Calculated properties

| crystal | space group | case | theory | remark | result |
|---|---|---|---|---|---|
| rhombohedral Bi2Te3 | R-3m | Sn on Bi's site, in the growth that favours it most, with chemical potentials relative to the elements of -0.58 eV for Sn and -0.67 eV for Bi | r2SCAN+rVV10 with HSE06 band edges | not checked against measurements | defect formation energy ΔHD,q (q = 0, EF = EV) 0.41 eV; defect formation energy ΔHD,q (q = -1, EF = EV) 0.49 eV; formation energy (EF = Eg/2) 0.07 eV |
| AlAs8Ga7 | F-43m | substitutional ruthenium on the gallium site, ordered alloy, 4a site coordinated by 4 As at an average distance of 2.46 Å, under the growth conditions most favorable for this defect, Δμ_Ru = -0.6 eV and Δμ_Ga = -0.53 eV relative to the elemental phases | r2SCAN with HSE06 band edges | the defect may not keep this charge in a larger cell; not checked against measurements | defect formation energy ΔHD,q (q = -2, EF = EV) 5.45 eV |
| Al4AsSb3 | P-43m | tantalum in an interstitial position, alloy with ordered site occupancies, growth conditions best suited to forming the defect, μ_Ta − μ_Ta(elemental) = -0.44 eV | r2SCAN+rVV10 with HSE06 band edges | a lower state may be missing; not checked against measurements | defect formation energy ΔHD,q (q = +2, EF = EV) 1.75 eV; defect formation energy ΔHD,q (q = +1, EF = EV) 2.57 eV; defect formation energy ΔHD,q (q = 0, EF = EV) 3.77 eV; defect formation energy ΔHD,q (q = -1, EF = EV) 5.33 eV; formation energy (EF = Eg/2) 3.17 eV |
| AlGa3P4 | P-43m | substitutional hafnium on the aluminum site, alloy with ordered site occupancies, growth conditions best suited to forming the defect, μ_Hf − μ_Hf(elemental) = -2.71 eV, μ_Al − μ_Al(elemental) = -1.33 eV | r2SCAN with HSE06 band edges | the defect may not keep this charge in a larger cell; not checked against measurements | defect formation energy ΔHD,q (q = -2, EF = EV) 7.80 eV |
| InAl3As4 | P-43m | interstitial Si, an ordered alloy, in the growth that favours it most, with chemical potentials relative to the elements of 0 eV for Si | r2SCAN with HSE06 band edges | a lower state may be missing; an unsure finite-size correction; not checked against measurements | defect formation energy ΔHD,q (q = +3, EF = EV) 1.79 eV |
| AlInP2 | P-4m2 | gold in an interstitial position, best-case growth conditions for incorporation, μ_Au = -0.06 eV with the elemental standard state as zero | r2SCAN with HSE06 band edges | a lower state may be missing; not checked against measurements | defect formation energy ΔHD,q (q = +2, EF = EV) 1.45 eV; defect formation energy ΔHD,q (q = +1, EF = EV) 1.14 eV; defect formation energy ΔHD,q (q = -1, EF = EV) 4.49 eV |
| sphalerite (SZn) | - | substitutional copper on the zinc site, best-case growth conditions for incorporation, μ_Cu = -0.57 eV and μ_Zn = -1.97 eV with the elemental standard states as zero | r2SCAN with HSE06 band edges | not checked against measurements | defect formation energy ΔHD,q (q = -1, EF = EV) 1.79 eV; formation energy (EF = Eg/2) 0.10 eV |
| Al2MgO4 spinel | - | substitutional zinc on the aluminum site, best-case growth conditions for incorporation, μ_Zn = -2.35 eV and μ_Al = -6.77 eV with the elemental standard states as zero | r2SCAN with HSE06 band edges | not checked against measurements | defect formation energy ΔHD,q (q = -1, EF = EV) 3.92 eV; formation energy (EF = Eg/2) 0.33 eV |
| AsGeSe | Pnna | phosphorus in an interstitial position, best-case growth conditions for incorporation, μ_P = 0 eV with the elemental standard state as zero | r2SCAN+rVV10 with HSE06 band edges | a lower state may be missing; the guest may have taken a host atom's site; not checked against measurements | defect formation energy ΔHD,q (q = +1, EF = EV) 1.03 eV |
| tetragonal BaTiO3 | P4mm | interstitial Mo, with the pure elements as reservoirs | hybrid DFT (HSE06) | the perfect host is probably unstable at 0 K; a lower state may be missing; a hybrid suits this metal reservoir poorly; not checked against measurements | defect formation energy ΔHD,q (q = +2, EF = EV) 0.21 eV |
| stibnite S3Sb2 | Pnma | substitutional chromium on the antimony site, substituting at Wyckoff site 4c with 5 S around it at a mean 2.70 Å, best-case growth environment for doping, Cr at -1.99 eV and Sb at 0 eV versus their elemental reservoirs | r2SCAN+rVV10 with HSE06 band edges | not checked against measurements | defect formation energy ΔHD,q (q = 0, EF = EV) 0.90 eV; defect formation energy ΔHD,q (q = -1, EF = EV) 2.28 eV; defect formation energy ΔHD,q (q = -3, EF = EV) 5.43 eV; formation energy (EF = Eg/2) 0.90 eV |
| MgZn7Se8 | F-43m | Ir on Zn's site, an ordered alloy, on the 4b site with 4 Se neighbours at a mean 2.47 Å, in the growth that favours it most, with chemical potentials relative to the elements of 0 eV for Ir and -1.08 eV for Zn | r2SCAN with HSE06 band edges | not checked against measurements | defect formation energy ΔHD,q (q = +3, EF = EV) 1.33 eV; defect formation energy ΔHD,q (q = +2, EF = EV) 1.24 eV; defect formation energy ΔHD,q (q = +1, EF = EV) 1.63 eV; defect formation energy ΔHD,q (q = 0, EF = EV) 2.47 eV; defect formation energy ΔHD,q (q = -1, EF = EV) 4.73 eV; defect formation energy ΔHD,q (q = -2, EF = EV) 7.95 eV |
| HfO4Zr | P-1 | titanium in an interstitial position, alloy with ordered site occupancies, growth conditions best suited to forming the defect, μ_Ti − μ_Ti(elemental) = -0.28 eV | r2SCAN with HSE06 band edges | a lower state may be missing; not checked against measurements | defect formation energy ΔHD,q (q = -1, EF = EV) 8.07 eV; defect formation energy ΔHD,q (q = -2, EF = EV) 13.21 eV |
| Ta3N5 | Cmcm | Ce on Ta's site, on the 4c site with 6 N neighbours at a mean 2.08 Å, with chemical potentials relative to the elements of -3.1 eV for Ce and -1.68 eV for Ta | r2SCAN with HSE06 band edges | not checked against measurements | defect formation energy ΔHD,q (q = +3, EF = EV) 0.25 eV; defect formation energy ΔHD,q (q = +2, EF = EV) 0.99 eV; defect formation energy ΔHD,q (q = -1, EF = EV) 3.37 eV; formation energy (EF = Eg/2) 2.23 eV |
| wurtzite BeO | - | substitutional silver on the beryllium site, chemical potentials referenced to the elemental phases | hybrid DFT (HSE06) | not checked against measurements | defect formation energy ΔHD,q (q = -3, EF = EV) 30.57 eV |
| MgSe2Zn | P-4m2 | substitutional barium on the zinc site, alloy with ordered site occupancies, growth conditions best suited to forming the defect, μ_Ba − μ_Ba(elemental) = -3.17 eV, μ_Zn − μ_Zn(elemental) = 0 eV | r2SCAN+rVV10 with HSE06 band edges | not converged with the cell's size; not checked against measurements | defect formation energy ΔHD,q (q = 0, EF = EV) 1.73 eV; formation energy (EF = Eg/2) 1.73 eV |
| MgSe4Zn3 | P-43m | substitutional iodine on the selenium site, alloy with ordered site occupancies, growth conditions best suited to forming the defect, μ_I − μ_I(elemental) = -1.22 eV, μ_Se − μ_Se(elemental) = -1.7 eV | r2SCAN with HSE06 band edges + a hydrogenic model with r2SCAN's band mass | not converged with the cell's size; not checked against measurements | defect formation energy ΔHD,q (q = 0, EF = EV) 1.55 eV |
| Dy2O3 | Ia-3 | substitutional ruthenium on the dysprosium site, Wyckoff site 8a, coordination number 6 with O ligands, mean distance 2.28 Å, optimal growth conditions for this dopant, elemental-referenced chemical potentials 0 eV (Ru) and -6.49 eV (Dy) | r2SCAN with HSE06 band edges | not converged with the cell's size; the guest's 4f shell is frozen; not checked against measurements | defect formation energy ΔHD,q (q = +3, EF = EV) -3.69 eV |
| galena (PbS) | Fm-3m | substitutional fluorine on the sulfur site, best-case growth conditions for incorporation, μ_F = -3.89 eV and μ_S = -1.34 eV with the elemental standard states as zero | r2SCAN+rVV10 with HSE06 band edges + a hydrogenic model with r2SCAN's band mass | not checked against measurements | defect formation energy ΔHD,q (q = 0, EF = EV) 0.91 eV |
| Si2CN4 | Aea2 | Rh on Si's site, with chemical potentials relative to the elements of 0 eV for Rh and -2.98 eV for Si | r2SCAN with HSE06 band edges | the host itself is unstable; the chemical potentials are unsure; not checked against measurements | defect formation energy ΔHD,q (q = +2, EF = EV) 2.85 eV; defect formation energy ΔHD,q (q = +1, EF = EV) 2.89 eV; defect formation energy ΔHD,q (q = 0, EF = EV) 4.03 eV; defect formation energy ΔHD,q (q = -1, EF = EV) 6.33 eV; defect formation energy ΔHD,q (q = -2, EF = EV) 10.26 eV; formation energy (EF = Eg/2) 3.45 eV |
| rutile F2Mg | P42/mnm | substitutional gold on the magnesium site, best-case growth conditions for incorporation, μ_Au = 0 eV and μ_Mg = -8.31 eV with the elemental standard states as zero | r2SCAN with HSE06 band edges | an unsure finite-size correction; not checked against measurements | defect formation energy ΔHD,q (q = +2, EF = EV) -2.61 eV; defect formation energy ΔHD,q (q = -3, EF = EV) 23.21 eV |
| cubic O3SrTi | Pm-3m | substitutional sodium on the titanium site, best-case growth conditions for incorporation, μ_Na = -1.91 eV and μ_Ti = -8.87 eV with the elemental standard states as zero | r2SCAN with HSE06 band edges | not checked against measurements | defect formation energy ΔHD,q (q = +1, EF = EV) 3.06 eV; defect formation energy ΔHD,q (q = -1, EF = EV) 4.76 eV |
| rhombohedral Bi2Se3 | - | substitutional lithium on the bismuth site, best-case growth conditions for incorporation, μ_Li = -2.21 eV and μ_Bi = -1.09 eV with the elemental standard states as zero | r2SCAN+rVV10 with HSE06 band edges + a hydrogenic model with r2SCAN's band mass | not checked against measurements | defect formation energy ΔHD,q (q = 0, EF = EV) 1.19 eV; defect formation energy ΔHD,q (q = -1, EF = EV) 1.19 eV |
| α-As2Se3 | - | substitutional gold on the arsenic site, Wyckoff site 4e with 3 Se neighbors at an average distance of 2.43 Å, under the growth conditions most favorable to the defect, Δμ_Au = -0.18 eV and Δμ_As = -0.34 eV relative to the elemental phases | r2SCAN+rVV10 with HSE06 band edges | a lower state may be missing; not checked against measurements | defect formation energy ΔHD,q (q = +1, EF = EV) 1.02 eV; defect formation energy ΔHD,q (q = 0, EF = EV) 1.35 eV |